First-principles data

With r²SCAN+rVV10, we obtain for the reaction SiHCl3(g) → SiCl3* + H* (dissociative adsorption) at two neighbouring atoms of a step's edge (bare Si and bare Si) on otherwise H-covered Si(001)-2×1 with unrebonded SB steps (4.73 nm² cell) a zero-point energy correction to the adsorption energy before reaction of 0.01 eV and a ZPE correction to the reaction energy, separated reactants → product of 0.02 eV.
Calculations on the reaction O-SiMe2(NMe2)* + H2O2 → O-SiMe(NMe2)(OMe)* + H2O (oxidant's insertion; following O-H* + SiMe2(NMe2)2 → O-SiMe2(NMe2)* + HNMe2; the grafted Si is bonded to one O of the surface) on alpha-cristobalite SiO2 (101) surface, single silanol coverage 4.9 /nm² (1.63 nm² cell) with r²SCAN+rVV10 yield a zero-point energy correction to the adsorption energy before reaction of 0.08 eV and a ΔE_ZPE of the overall reaction, from separated reactants to separated products of 0.03 eV.
With r²SCAN+rVV10, we obtain for the etch step *ZrBr + HBr(g) → *ZrBr-Br + H (on 1 O) (HBr splitting its H-Br bond; once the site has reacted with 1 HBr) on bare monoclinic ZrO2(-111) (1.33 nm² cell) a zero-point correction to the adsorption energy before reaction of 0.02 eV.
Calculations on the reaction N-SiH2(NEt2)* + N → N-SiH2(NEtCHMe)* + NH (hydrogen abstraction by a radical; following N-H* + SiH2(NEt2)2 → N-SiH2(NEt2)* + HNEt2; the grafted Si is bonded to one NH of the surface) on β-Si3N4(0001) with 6.0 NH2 and 6.0 NH per nm² (1.50 nm² cell) with r²SCAN+rVV10 (remark: no other adsorption site was searched) yield a zero-point energy correction to the adsorption energy before reaction of 0.00 eV.